[r2SCAN+rVV10] hydrogen-covered 2×1 silicon (001) surface, band of the bend of GeH bonded to Ge and two Si (4 modes per cell) at the reacting site before the step BH3(g) + H* → BH2* + H2(g) (at a surface Ge atom next to Ge), 2.4 nm² per periodic cell (remark: not checked against measurements; this method's intensities are noisy on Si and Ge, and weak ones by twofold or more): IR intensity per cell with the field normal to the surface = 0.8 km/mol
[DFT (PBEsol)] clean Si0.5Ge0.5(001)-2×1, band of the Si-H stretch of SiH bonded to two Ge and Si (one mode per cell) at the reacting site after the step GeH4(g) → GeH3* + H* (at the two atoms of one dimer (bare Si and bare Si)), 2.5 nm² per periodic cell (remark: not checked against measurements; the product may have lower forms; rough, from few k-points): infrared intensity per cell, sum of the two in-plane polarizations = 53 km/mol
[rev-vdW-DF2] amorphous SiO2 with 4.1 OH per nm², band of the Si-O stretch of OH bonded to Si (mixed with the motion of the slab's own bonds; bend of OH bonded to Si; the higher in wavenumber of 2 such; 3 modes per cell) at the reacting site after the step O-H* + O-MoCl4* → (O)2MoCl3* + HCl (earlier: MoCl5 binds at O-H and loses Cl as HCl), 1.5 nm² cell (remark: not checked against measurements; one small patch, and a learned potential made the glass; the product may have lower forms): IR intensity per cell with the field normal to the surface = 32 km/mol
[DFT (PBEsol)] β-Si3N4(0001) with 6.0 NH2/nm² and 6.0 NH/nm², band of the scissor of NH2 bonded to Si (2 modes per cell) at the reacting site after the step N-H* + Si(nPr)Cl3 → N-Si(nPr)Cl2* + HCl, 1.5 nm² per periodic cell (remark: not checked against measurements; the product may have lower forms; rough, from few k-points): infrared intensity per cell, sum of the two in-plane polarizations = 8.3 km/mol